We ran BEEF-vdW on tetragonal TiPd<sub>2</sub> in I4/mmm, No. 139 and found that its N(E) within ~0.4 eV of E<sub>F</sub> is 0.678 states/eV per atom.
We ran hybrid DFT (HSE06) on substitutional Bi on the Sn site (Bi<sub>Sn</sub>) (site 2 of 3) in hexagonal CaNb<sub>6</sub>Sn<sub>6</sub> in P6/mmm, No. 191 (substituted fraction x = 1/18) and found that its N(E) within ~0.4 eV of E<sub>F</sub> is 0.331 states/eV per atom.
We ran mBEEF on substitutional N on the B site (N<sub>B</sub>) in orthorhombic Mg<sub>2</sub>Rh<sub>5</sub>B<sub>4</sub> in Fmmm, No. 69 (8.33% N substitution) and found that its N(E) within ~0.4 eV of E<sub>F</sub> is 0.179 states/eV per atom.
When a neutral vacant Ag site (Va<sub>Ag</sub>) in monoclinic Ba<sub>8</sub>RhPtAg<sub>2</sub> in P2/m, No. 10 (cell size N<sub>atoms</sub> = 24) is calculated with DFT (PBEsol), the N(E) within ~0.4 eV of E<sub>F</sub> is 0.697 states/eV per atom.
When O substituting for S in 1T-TaS2 in P-3m1 (12.5% O) is calculated with HSE06+D3(BJ), the N(E) within ~0.4 eV of E<sub>F</sub> is 0.328 states/eV per atom.
We ran DFT (r2SCAN) on substitutional Sn on the Bi site (Sn<sub>Bi</sub>) in tetragonal FeBi<sub>2</sub>O<sub>6</sub> in P4<sub>2</sub>/mnm, No. 136 (substituted fraction x = 1/8) and found that its N(E) within ~0.4 eV of E<sub>F</sub> is 0.308 states/eV per atom, its spin polarization near E<sub>F</sub> is 9.93 %, its total spin magnetic moment of the cell is 10.68 μ_B and its largest local spin magnetic moment μ<sub>spin</sub> is 2.880 μ_B.
When trigonal Ca<sub>3</sub>Zn<sub>2</sub>Ga in P-3m1, No. 164 is calculated with TM, the N(E) within ~0.4 eV of E<sub>F</sub> is 0.572 states/eV per atom.
When substitutional Sn on the Al site (Sn<sub>Al</sub>) (4-fold site) in orthorhombic SrAg<sub>2</sub>Al<sub>2</sub> in Cmme, No. 67 (substituted fraction x = 1/12) is calculated with mBEEF, the N(E) within ~0.4 eV of E<sub>F</sub> is 0.451 states/eV per atom.
We ran DFT-LDA on substitutional Sn on the Nb site (Sn<sub>Nb</sub>) in trigonal NbMoN in P3m1, No. 156 (substituted fraction x = 1/9) and found that its N(E) within ~0.4 eV of E<sub>F</sub> is 0.620 states/eV per atom.
When trigonal La<sub>2</sub>Au<sub>3</sub>Zn<sub>6</sub> in P31m, No. 157 is calculated with BEEF-vdW, the N(E) within ~0.4 eV of E<sub>F</sub> is 0.609 states/eV per atom.
We ran DFT (PBEsol) on orthorhombic In<sub>3</sub>S<sub>4</sub> in Cmmm, No. 65 and found that its N(E) within ~0.4 eV of E<sub>F</sub> is 0.136 states/eV per atom.
When tetragonal La<sub>2</sub>Sc<sub>2</sub>Ge<sub>2</sub>N in I4/mmm, No. 139 is calculated with BLYP, the N(E) within ~0.4 eV of E<sub>F</sub> is 0.670 states/eV per atom.